Calculated properties

We ran r²SCAN with spin–orbit coupling on electrons in SrP8N14 (Cmcm) and found that its Seebeck coefficient (1e+18 cm⁻³ doping, 300 K) is -505 μV/K, its Seebeck coefficient (1e+19 cm⁻³ doping, 300 K) is -308 μV/K, its Seebeck coefficient (1e+20 cm⁻³ doping, 300 K) is -127 μV/K and its Seebeck coefficient (1e+21 cm⁻³ doping, 300 K) is -35 μV/K.
When tetragonal HfNbIr2 (P4/mmm) is calculated with r2SCAN meta-GGA, the Vzz(Hf) is -6.38 ×10²¹ V/m², the magnitude of CQ(Hf) is 520 MHz and the highest nuclear quadrupole resonance frequency of hafnium is 111 MHz.
When VAl (P21/m) is calculated with r²SCAN with spin–orbit coupling, the orbital moment of V with magnetisation in the [−0.02 0 1] direction is -0.013 μB.
When O on the F site in orthorhombic CsSbF4 (Pbam) (site 4h at 0.16 0.1 0.5, in the growth that favours it most) is calculated with r²SCAN with HSE06 band edges, the charge-state 0 formation energy (EF at the VB maximum) is 1.30 eV.
When orthorhombic Fe2CoIr3 (Cmmm) is calculated with r2SCAN meta-GGA, the average net Bader charge per Fe atom is 0.85 e, the average net Bader charge per Co atom is 0.58 e and the average net Bader charge per Ir atom is -0.76 e.
When Bi7O4(PO4)4 (P-1) is calculated with r2SCAN meta-GGA, the E_above_hull is 20 meV/atom, the cohesive energy per atom is 4.66 eV/atom and the formation energy with SOC is -1.773 eV/atom.
We ran r²SCAN with spin–orbit coupling on RbVF4 (Cmmm) and found that its magnetocrystalline anisotropy K is 0.046 MJ/m³ and its magnetic anisotropy energy (MAE) is 0.028 meV per magnetic atom.
When Eu on the In site in orthorhombic InGa2N3 (Cmc2_1) (in equilibrium with the phases into which the crystal would decompose) is calculated with r²SCAN with HSE06 band edges, the defect formation energy E^f for a mid-gap Fermi level is 1.05 eV.
When tetragonal ScTiAs (P4/nmm) is calculated with r2SCAN meta-GGA, the mean combined spin moment of each Ti atom and the polarization it induces is 0.89 μB.
When orthorhombic LaMnSi2 (Cmcm) is calculated with r²SCAN with spin–orbit coupling, the Mn orbital moment for magnetization along the b axis is 0.008 μB, the mL(La) with spins along the a direction is -0.006 μB and the mL(Mn) with spins along the a direction is 0.013 μB.
When tetragonal RbBr2F (P4/mmm) is calculated with r²SCAN+rVV10 shifted to the HSE06 gap, the limiting efficiency of a 0.5-micrometre-thick solar cell based on the direct absorption spectrum is 0.8 %.
We ran r²SCAN+rVV10 on the 197Au nuclear gamma resonance (NGR) spectrum of orthorhombic Y3AuS (Pnma) and found that its ΔEQ(Au) is -2.62 mm/s, its Vzz(Au) is -22.3 ×10²¹ V/m² and its asymmetry parameter of the electric field gradient at Au is 0.82.